DFT results

bare Ru(0001) surface, reaction HfCp(NMe2)3 → Hf(C5H5)(NMe2)2* + NMe2* (HfCp(NMe2)3 = (cyclopentadienyl)tris(dimethylamido)hafnium) at a full inhibitor layer of trimethoxy(propyl)silane (bound by Si(nPr)(OMe)3 → SiC6H15O3* + ½ H2; 1.9 per nm²), 1.57 nm² cell by rev-vdW-DF2//r²SCAN+rVV10 (remark: not checked against measurements; a product has no bond to the surface, and might desorb; the inhibitors move aside, over an unknown barrier) → energy change of reaction from isolated reactants to adsorbed products 1.52 eV
La_W point defect in suspended monolayer 2H-WSe2 by r²SCAN+rVV10 (remark: such values missed their lab check) → (2-/1-) defect level above the top of the valence band 1.61 eV, (2-/1-) defect level below the bottom of the conduction band 0.09 eV, vacuum-aligned ε(-1/-2) -3.73 eV
Nb(110) whose terrace holds 7.3 F atoms per nm², etch step *NbO + *F → NbOF(g) (the Nb is an adatom, and takes F from the terrace), 1.23 nm² cell by rev-vdW-DF2//r²SCAN+rVV10 (remark: not checked against measurements; its electronic state is in doubt; the open-shell product is less sure) → reaction energy including product desorption 4.61 eV
gallium zinc oxide (amorphous, 1 Ga per 5 Zn), Zn atom (neighbours O at 1.93, 1.98, 2.02 and 2.07 Å; nearest metal Zn at 2.77 Å; 5.26 Å from the defect) at an O vacancy (charge +1; the missing O was bonded to 4 Zn; nearest metals Zn at 1.7 Å, Zn at 1.9 Å, Zn at 2.1 Å, Zn at 2.5 Å and Zn at 3.4 Å) by HSE06 on r²SCAN geometries (remark: not checked against measurements; a learned potential made the glass; the isotropic part lacks core polarization; this form is never the stable one in HSE06) → zinc-67 isotropic hyperfine constant 5.3 MHz, ⁶⁷Zn hyperfine principal value (smallest in magnitude) 4.8 MHz, intermediate-magnitude principal value of the ⁶⁷Zn hyperfine tensor 4.9 MHz, principal ⁶⁷Zn hyperfine coupling constant of largest magnitude 6.1 MHz
an interstitial O2 molecule in amorphous In-Ga oxide (In:Ga = 1:2), mean over sites beside voids by HSE06 (relaxed in HSE06) (remark: a learned potential made the glass; not checked against measurements, and a related check on crystals missed) → effective Hubbard correlation energy U of the defect 0.32 eV
gaseous ZrCl(NMe2)⁻, doublet, anion of: chloro(dimethylamido)zirconium by r²SCAN-D4//ωB97X-D3(BJ) → Eel(quartet) − Eel(doublet) 0.16 eV
amorphous Ga-Zn oxide (Ga:Zn = 1:1), O atom (neighbours Ga at 1.77 Å (which has 3 O), Ga at 1.80 Å (4 O); 2.88 Å from the defect) at an O vacancy holding two H (charge 0; as two H on metals; the missing O was bonded to 2 Ga and 2 Zn; nearest metals Ga at 1.9 Å, Zn at 2.3 Å, Zn at 2.7 Å, Zn at 3.0 Å and Ga at 3.0 Å) by LAK on r²SCAN geometries (remark: such values missed their lab check; a learned potential made the glass) → NQCC C_Q for ¹⁷O -4.77 MHz, ηQ 0.73
Mo (space group Im-3m), free-standing 0.6 nm diameter [111] nanowire, 5 atoms per repeat, 300 K, current along the wire by PBEsol on rescaled r²SCAN geometries (remark: not checked against measurements) → G_ball 5.99 G₀, ballistic Landauer conductance per cross-sectional area G/A 1.64 ×10¹⁵ S/m², per-area ballistic conductance ratio (G/A)/(G/A)_bulk 1.27, relative conductivity σ/σ_bulk (constant-τ approximation, same τ for both) 0.904
beta-silicon nitride (space group P63/m), O in an interstitial position (O_{i}), net spin 0 μB at charge 0 and 1 μB at charge -1 by r2SCAN (remark: one charge is never the lowest (negative U); such values missed their lab check) → ħΩ (charge 0, 0/-1 configuration coordinate) 86 meV, ħΩ (charge -1, 0/-1 configuration coordinate) 55 meV
gas-phase reaction W(NEtMe)6 + H2O → W(NEtMe)5(OH) + HNEtMe by transition-state theory on ωB97M(2)//PBE0-D3(BJ) (remark: not checked against measurements; the barrier from the reactants' complex may be much higher) → log10 of the pseudo-first-order rate coefficient (s⁻¹) at 200 °C under 100 Pa of the co-reactant -20.1, log10 of the pseudo-first-order rate coefficient (s⁻¹) at 300 °C under 100 Pa of the co-reactant -16.4, log10 of the pseudo-first-order rate coefficient (s⁻¹) at 400 °C under 100 Pa of the co-reactant -13.7
surface reaction Si3H8* → SiH3SiHSiH3* + H* on the Si-terminated PtSi(011) surface (axes b < a < c) by rev-vdW-DF2 → TS Si···H distance (bond cleavage) 1.73 Å, absolute value of the transition-state imaginary frequency, frozen slab 223 cm-1, net QTAIM charge on the adsorbate in the transition state -0.23 e, ZPVE correction to the forward barrier height -0.08 eV
near-surface outward diffusion of atomic H in the Si-terminated NiSi2(111) slab, the most weakly bound atom of an adsorbed layer of 9.8 H atoms/nm² (5 per cell), with the others left on the surface, from its most stable site up to 2.58 Å deep to that on the surface, no tunneling by r²SCAN+rVV10 + harmonic transition-state theory on rescaled rev-vdW-DF2 geometries and vibrations (remark: not checked against measurements) → decadic logarithm of the 200 °C rate coefficient in s⁻¹ 9.8, decadic logarithm of the 300 °C rate coefficient in s⁻¹ 10.4, decadic logarithm of the 400 °C rate coefficient in s⁻¹ 10.8